Simulation summary

[DFT-r2SCAN] TaScSr2O6 (C2/m): hole mass (along b) = 1.7 m_e, hole mass (along c) = 1.7 m_e, hole mass (normal to the bc plane) = 7.4 m_e
[DFT-r2SCAN] lutetium hafnate (Lu2Hf2O7) (C2/m): hole mass (at 36° from a) = 1.1 m_e, hole mass (at 36° from the normal to the ab plane) = 3.3 m_e, hole mass (along b) = 5.4 m_e
[DFT-r2SCAN] Cd2BiRb3O6 (C2/m): hole mass (at 13° from a) = 2.0 m_e, hole mass (along b) = 5.4 m_e, hole mass (at 13° from the normal to the ab plane) = 6.5 m_e
[DFT-r2SCAN] AlPdKF6 (P312): hole mass (in the ab plane) = 28 m_e
[DFT-r2SCAN] OsCd2K3O6 (C2/m): hole mass (along a) = 0.95 m_e
[r2SCAN+rVV10] GdLi3I2Br4 (C2): hole mass (along [101]) = 0.38 m_e, hole mass (along [10−1]) = 2.2 m_e, hole mass (along b) = 5.9 m_e
[r2SCAN+U+rVV10] CsMnI3 (P63/mmc): hole mass (in the ab plane) = 1.4 m_e, hole mass (along c) = 6.0 m_e
[r2SCAN+rVV10] HfZnBa2S5 (Cmc21): hole mass (along a) = 0.82 m_e, hole mass (along c) = 1.5 m_e, hole mass (along b) = 2.4 m_e
[DFT-r2SCAN] VZnBiO5 (P21/c): hole mass (at 10° from c) = 2.1 m_e, hole mass (along b) = 4.2 m_e, hole mass (at 10° from the normal to the bc plane) = 7.9 m_e
[r2SCAN+rVV10] LiTlTmCl5 (C2/c): hole mass (at 18° from the normal to the bc plane) = 0.60 m_e, hole mass (along b) = 2.0 m_e, hole mass (at 18° from c) = 7.8 m_e
[r2SCAN+U+rVV10] TiMn2O6 (C2/m): hole mass (at 13° from the normal to the bc plane) = 2.9 m_e, hole mass (along b) = 4.0 m_e, hole mass (at 13° from c) = 6.0 m_e
[r2SCAN+U+rVV10] MoCuRbBr6 (C2): hole mass (along a) = 7.3 m_e, hole mass (along b) = 50 m_e
[DFT-r2SCAN] La4O4Te3 (Amm2): hole mass (along a) = 0.11 m_e, hole mass (along b) = 6.4 m_e, hole mass (along c) = 39 m_e
[DFT-r2SCAN] AcCO (C2/m): hole mass (at 19° from [10−1]) = 0.76 m_e, hole mass (at 21° from [101]) = 6.2 m_e, hole mass (along b) = 6.5 m_e
[r2SCAN+rVV10] LuPmSe3 (Cmcm): hole mass (along c) = 0.29 m_e, hole mass (along b) = 1.1 m_e, hole mass (along a) = 1.4 m_e
[DFT-r2SCAN] W3MgK4O12 (P-1): hole mass (at 13° from [10−1]) = 35 m_e, hole mass (at 20° from b) = 36 m_e
[r2SCAN+rVV10] In2SeS2 (P-3m1): hole mass (in the ab plane) = 1.6 m_e, hole mass (along c) = 0.43 m_e
[r2SCAN+rVV10] PuNa2Cs2S4 (C2/m): hole mass (at 2° from the normal to the bc plane) = 4.8 m_e, hole mass (along b) = 9.2 m_e, hole mass (at 2° from c) = 22 m_e
[r2SCAN+U] MoNiF6 (R-3): hole mass (in the ab plane) = 14 m_e, hole mass (along c) = 16 m_e
[DFT-r2SCAN] GdSeO3Br (Pnma): hole mass (along a) = 3.4 m_e, hole mass (along c) = 6.9 m_e, hole mass (along b) = 10 m_e
[DFT-r2SCAN] NbPbF6 (C2/m): hole mass (at 5° from a) = 7.1 m_e, hole mass (at 5° from the normal to the ab plane) = 9.6 m_e, hole mass (along b) = 15 m_e
[DFT-r2SCAN] MnSrOSe (P21/m): hole mass (along b) = 1.9 m_e, hole mass (along a) = 3.5 m_e, hole mass (normal to the ab plane) = 33 m_e
[r2SCAN+rVV10] TlYIn2Br6 (R3): hole mass (in the ab plane) = 3.8 m_e, hole mass (along c) = 2.6 m_e
[r2SCAN+rVV10] RbNa2SbCl6 (R3): hole mass (in the ab plane) = 16 m_e, hole mass (along c) = 37 m_e
[DFT-r2SCAN] CrRbP2S7 (C2): hole mass (at 13° from [101]) = 2.7 m_e, hole mass (at 20° from c) = 6.2 m_e, hole mass (along b) = 16 m_e
[DFT-r2SCAN] AlCr3 (Immm): hole mass (along b) = 0.46 m_e, hole mass (along a) = 0.50 m_e, hole mass (along c) = 0.52 m_e
[r2SCAN+rVV10] BaSiP2 (I-42d): hole mass (in the ab plane) = 0.95 m_e, hole mass (along c) = 0.36 m_e
[r2SCAN+rVV10] C11H9Cl2N3O5 (P-1): hole mass (at 15° from [101]) = 32 m_e
[DFT-r2SCAN] Ba2SiS8O28 (P21/c): hole mass (along a) = 6.8 m_e
[r2SCAN+U] Cs2Mn(AsO4)(CO3) (P21/m): hole mass (along b) = 3.8 m_e
[DFT-r2SCAN] CsSmSe2O6 (C2/c): hole mass (at 3° from a) = 1.6 m_e, hole mass (along b) = 5.6 m_e, hole mass (at 3° from the normal to the ab plane) = 23 m_e
[DFT-r2SCAN] W3TiTl2O12 (C2): hole mass (at 3° from a) = 2.0 m_e, hole mass (along b) = 6.2 m_e, hole mass (at 3° from the normal to the ab plane) = 17 m_e